Simulation summary

Task: estimate the HSE06 result for Pt_Zn in Zn3MgSe4 in P-43m (chemically ordered alloy) (remark: spin-orbit coupling matters here, and is left out; less sure for a partly filled d or f shell; a charge may not be stable; the host's gap may be too narrow).
Answer: transition level above valence band (-1/-2) 2.46 eV and transition level below conduction band (-1/-2) 0.18 eV

Task: estimate the PBEsol on r²SCAN geometries result for Co interstitial in a-AlN (mean over the most stable site of each cell) (remark: not checked against measurements; a learned potential made the glass; this method may prefer other sites).
Answer: transition level above valence band (0/-1) 2.09 eV

Q: What does DD-r²SCAN give for the (Sc_Si–V_Si) defect complex in 4H-SiC (Si(k) and Si(k) sites, total magnetization 1 μ_B (q = 0) and 2 μ_B (q = -1)) (remark: the same atoms are lower as another defect; the spin is unsure; may be a broken-symmetry spin state)?
A: The transition level above valence band (0/-1) is 1.32 eV and the transition level below conduction band (0/-1) is 2.18 eV.

Task: estimate the r²SCAN with HSE06 band edges result for Ti_i in Al7BN8 in Cm (chemically ordered alloy) (remark: a lower state may be missing; the guest may have taken a host atom's site; less sure for a partly filled d or f shell; a charge may not be stable; the host's gap may be too narrow).
Answer: transition level above valence band (+2/+1) 3.18 eV, transition level below conduction band (+2/+1) 1.91 eV, transition level above valence band (+1/0) 3.35 eV and transition level below conduction band (+1/0) 1.74 eV

Q: What does DD-r²SCAN give for Al_Sc in bixbyite Sc2O3 (Sc sublattice position coordinated by 6 O atoms, mean separation 2.12 Å, total spin magnetization 0 μB (charge state 0), 1 μB (charge state -1))?
A: The transition level above valence band (0/-1) is 6.17 eV and the transition level below conduction band (0/-1) is 0.55 eV.

Q: What does r2SCAN give for P on Si's site next to a vacancy of Ge in zinc-blende SiGe in F-43m (an ordered alloy, net spin 1 μB at charge 0 and 0 μB at charge -1) (remark: the same atoms are lower as another defect; this method missed its lab check)?
A: The transition level above valence band (0/-1) is 0.23 eV and the transition level below conduction band (0/-1) is 0.55 eV.

Q: What does dielectric-dependent range-separated hybrid r²SCAN give for free-standing 1T-ZrS2 monolayer with Sb at the S site (remark: such values missed their lab check)?
A: The transition level above valence band (+2/+1) is 1.34 eV, the transition level below conduction band (+2/+1) is 1.52 eV, the transition level relative to the vacuum level (+2/+1) is -6.17 eV, the transition level above valence band (+1/0) is 1.54 eV, the transition level below conduction band (+1/0) is 1.32 eV and the transition level relative to the vacuum level (+1/0) is -5.97 eV.

Q: What does DD-r²SCAN give for the (Al_Si–B_Si) defect complex in c-Si (net magnetization 1 μB (q = -1), 0 μB (q = -2)) (remark: the pair isn't bound at some charges)?
A: The transition level above valence band (-1/-2) is 0.47 eV and the transition level below conduction band (-1/-2) is 0.68 eV.

Q: What does r2SCAN give for Cu_Al in sapphire (Al2O3) (net magnetization 1 μB (q = -1), 0 μB (q = -2)) (remark: this method missed its lab check)?
A: The transition level above valence band (-1/-2) is 4.30 eV and the transition level below conduction band (-1/-2) is 2.85 eV.

Q: What does HISS give for V_Y in cubic Y2O3 in Ia-3 (Y site with O coordination number 6 and average bond distance 2.28 Å, supercell moment 0 μB for charge -1, 1 μB for charge -2, metastable atomic arrangement for charge -1) (remark: one charge is never the lowest (negative U); a lower electronic state was found; one charge would lose its carrier to a band; the host itself traps this carrier about as well; this method missed its lab check)?
A: The transition level above valence band (-1/-2) is -0.60 eV and the transition level below conduction band (-1/-2) is 7.02 eV.

Task: estimate the DD-RSH-CAM result for Ta on Zr's site in HfZrO4 in P21 (an ordered alloy) (remark: spin-orbit coupling matters here, and is left out; less sure for a partly filled d or f shell; this method missed its lab check).
Answer: transition level above valence band (-1/-3) 5.94 eV and transition level below conduction band (-1/-3) 0.78 eV

Task: estimate the r2SCAN result for O_N in Si2N2O in Cmc21 (net magnetization 1 μB (q = -2), 0 μB (q = -3)) (remark: one charge is never the lowest (negative U); this method missed its lab check).
Answer: transition level above valence band (-2/-3) 5.32 eV and transition level below conduction band (-2/-3) 0.31 eV

Task: estimate the r²SCAN+rVV10+SOC result for a freestanding 2H-phase WSe2 monolayer with one W atom replaced by Ti under 2% in-plane biaxial tension (remark: such values missed their lab check).
Answer: transition level above valence band (0/-1) 0.48 eV, transition level below conduction band (0/-1) 0.68 eV, transition level relative to the vacuum level (0/-1) -4.69 eV, transition level above valence band (-1/-2) 1.30 eV, transition level below conduction band (-1/-2) -0.13 eV and transition level relative to the vacuum level (-1/-2) -3.87 eV

Task: estimate the HSE06 result for Rh_Ge in Ge4Se3S in P-1 (ordered alloy, Wyckoff position 2i with 1 S and 2 Se neighbors at an average distance of 2.53 Å) (remark: less sure for a partly filled d or f shell; a lower state may be missing; a charge may not be stable).
Answer: transition level above valence band (0/-1) 0.86 eV, transition level below conduction band (0/-1) 0.60 eV, transition level above valence band (-1/-2) 1.08 eV and transition level below conduction band (-1/-2) 0.39 eV

Q: What does r2SCAN give for C_i in monoclinic ZrO2 in P21/c (total magnetic moment 1 μB for q = -3 and 0 μB for q = -4, metastable configuration at q = -4) (remark: one charge is never the lowest (negative U); the same atoms are lower as another defect; this method missed its lab check)?
A: The transition level above valence band (-3/-4) is 3.53 eV and the transition level below conduction band (-3/-4) is 0.62 eV.

Q: What does r2SCAN give for Sn on Mg's site in MgO in Fm-3m (net spin 0 μB at charge +2 and 1 μB at charge +1) (remark: one charge is never the lowest (negative U); this method missed its lab check)?
A: The transition level above valence band (+2/+1) is 3.82 eV and the transition level below conduction band (+2/+1) is 1.87 eV.

Task: estimate the HSE06 result for F_i in zircon-type ZrSiO4 (remark: a lower state may be missing; the host's gap may be too narrow; the guest may have taken a host atom's site; this method missed its lab check).
Answer: transition level above valence band (+1/-1) 2.20 eV and transition level below conduction band (+1/-1) 4.26 eV

Q: What does PBEsol on r²SCAN geometries give for an interstitial Ni atom in low-density a-SiO2 (mean over the most stable site of each cell) (remark: not checked against measurements; the glass is a bond-switching model)?
A: The transition level above valence band (+2/+1) is 0.55 eV, the transition level above valence band (+1/0) is 2.95 eV and the transition level above valence band (0/-1) is 4.74 eV.

Q: What does r2SCAN give for the (Ga_As–N_As) defect complex in zinc blende GaAs (most stable geometry for each charge state) (remark: the spin is unsure)?
A: The transition level above valence band (0/-1) is 0.30 eV, the pressure coefficient of the transition level's height above the valence band (0/-1) is -3 meV/GPa and the pressure coefficient of the transition level's depth below the conduction band (0/-1) is 113 meV/GPa.

Task: estimate the DD-RSH-CAM result for Si on Zn's site in MgZnSe2 in P-4m2 (an ordered alloy).
Answer: transition level above valence band (+2/0) 2.41 eV and transition level below conduction band (+2/0) 1.34 eV

Task: estimate the r²SCAN+rVV10 on r²SCAN geometries result for Ir interstitial in a-La2O3 (mean over the most stable site of each cell) (remark: not checked against measurements; a learned potential made the glass; charge or spin leaves the guest in some cells).
Answer: transition level above valence band (+1/0) 2.52 eV

Q: What does DD-r²SCAN give for the (Fe_Ga–Li_Ga) defect complex in wurtzite GaN (most stable geometry for each charge state) (remark: the spin is unsure; not checked against measurements)?
A: The transition level above valence band (0/-1) is 0.92 eV, the pressure coefficient of the transition level's height above the valence band (0/-1) is -4 meV/GPa and the pressure coefficient of the transition level's depth below the conduction band (0/-1) is 42 meV/GPa.

Task: estimate the HISS result for C_O in wurtzite ZnO in P63mc (net magnetization 3 μB (q = +1), 2 μB (q = 0)) (remark: one charge is never the lowest (negative U); this method missed its lab check).
Answer: transition level above valence band (+1/0) 1.89 eV and transition level below conduction band (+1/0) 1.57 eV

Task: estimate the r2SCAN result for the (C_Si–V_O) defect complex in low quartz (SiO2) (total magnetic moment 0 μB for q = -2 and 1 μB for q = -3, metastable configuration at q = -2) (remark: it has rearranged away from the named sites; an unsure charge correction; this method missed its lab check).
Answer: transition level above valence band (-2/-3) 6.38 eV and transition level below conduction band (-2/-3) 0.22 eV

Q: What does DD-RSH-CAM give for interstitial Cl in BiSbTe3 in P2/m (an ordered alloy) (remark: an unsure finite-size correction; a lower state may be missing; spin-orbit coupling matters here, and is left out; this method missed its lab check)?
A: The transition level above valence band (+1/-1) is 0.16 eV and the transition level below conduction band (+1/-1) is 0.31 eV.

Q: What does HSE06 give for the (C_Si–Ti_Si) defect complex in beta-Si3N4 in P63/m (total magnetic moment 0 μB for q = -2 and 1 μB for q = -3, metastable configuration at q = -3) (remark: the spin is unsure)?
A: The transition level above valence band (-2/-3) is 5.01 eV and the transition level below conduction band (-2/-3) is 0.76 eV.

Q: What does DD-RSH-CAM give for Re_Al in Al7GaN8 in Cm (chemically ordered alloy, 4b site, 4 N neighbors, mean bond length 1.89 Å) (remark: spin-orbit coupling matters here, and is left out; less sure for a partly filled d or f shell)?
A: The transition level above valence band (+1/0) is 3.73 eV, the transition level below conduction band (+1/0) is 2.26 eV, the transition level above valence band (0/-1) is 4.60 eV and the transition level below conduction band (0/-1) is 1.38 eV.

Q: What does r2SCAN give for P on N's site in wurtzite AlN in P63mc (net spin 1 μB at charge +1 and 0 μB at charge 0) (remark: this method missed its lab check)?
A: The transition level above valence band (+1/0) is 0.48 eV and the transition level below conduction band (+1/0) is 4.43 eV.

Q: What does r²SCAN+rVV10+SOC give for free-standing 1T-ZrSe2 monolayer with Si at the Se site (remark: a shallow level, mostly set by the cell's size; depends on the cell's size; such values missed their lab check)?
A: The transition level above valence band (+2/+1) is 0.30 eV, the transition level below conduction band (+2/+1) is 0.39 eV and the transition level relative to the vacuum level (+2/+1) is -5.53 eV.

Q: What does G₀W₀@r²SCAN + r²SCAN relaxation energies give for Re on In's site in InAl3As4 in P-43m (an ordered alloy) (remark: spin-orbit coupling matters here, and is left out; less sure for a partly filled d or f shell; not converged with the cell's size; not checked against measurements)?
A: The transition level above valence band (+1/0) is 0.85 eV and the transition level above valence band (0/-1) is 2.02 eV.

Task: estimate the HSE06 result for Mn_In in AlInP2 in P-4m2 (remark: less sure for a partly filled d or f shell; this method missed its lab check).
Answer: transition level above valence band (0/-1) 0.43 eV and transition level below conduction band (0/-1) 1.83 eV

Q: What does HSE06 give for Ni_Hf in HfO2 in P42/nmc (remark: less sure for a partly filled d or f shell; an unsure finite-size correction; the host's gap may be too narrow; this method missed its lab check)?
A: The transition level above valence band (+6/+5) is 1.26 eV and the transition level below conduction band (+6/+5) is 5.07 eV.